Simulation summary

We ran PBEsol on NiPS in Pca2$_{1}$ and found that its bulk modulus is 140 GPa.
We ran r2SCAN on the (110) surface of InGaAsSb in P2221 (13.0 Å film) and found that its calculated band gap is 0.8 eV.
We ran PBEsol on CoSrGe$_{2}$ in R$\bar{3}$m and found that its volume is 19 Å³/atom.
We ran r2SCAN on a neutral interstitial neon atom in In$_{2}$ZnIr in P6$_{3}$/mmc (32-atom host supercell, chemical potentials taken from the elemental phases) and found that its defect formation energy is 2.4 eV.
When Bi2InS4I in C2/m is calculated with LDA, the mean electron mass is 0.36 m_e.
When a (10$\bar{1}$0)-oriented InRuLa surface in P$\bar{6}$2m (6.4 Å thick) is calculated with PBEsol, the surface energy is 1.1 J/m2.
We ran WC on Na (sodium) in Im$\bar{3}$m and found that its Poisson's ratio (Hill average) is 0.317. In experiments on Na (Im-3m), the Poisson's ratio is 0.34 (bcc, 298 K, annealed).
When Mn$_{2}$PuSi$_{2}$ in I4/mmm is calculated with LDA, the calculated band gap is 0.0 eV.
We ran r2SCAN on Na substituting for Ca (11-fold site) in Ca2Pd3Sn2 in R3m (25% Na) and found that its lattice constant a is 4.721 Å, its lattice constant c is 22.72 Å, its mean distance from the doped site to its 11 nearest neighbours is 3.106 Å and its change in volume per atom is -2.169 %.
We ran r2SCAN on NbNa$_{2}$F$_{6}$ in P4$_{2}$/mnm and found that its density of states within about 0.4 eV of the Fermi level is 0.860 states/eV per atom.
We ran HSE06 on a (110)-oriented Al$_{7}$Ti$_{3}$ surface in C2/m (3.7 Å thick) and found that its work function is 4.2 eV.
When a (001)-oriented GaAuTe$_{3}$ surface in P$\bar{1}$ (12.5 Å thick) is calculated with PET-OMat-S (machine-learned potential), the surface energy is 0.2 J/m2.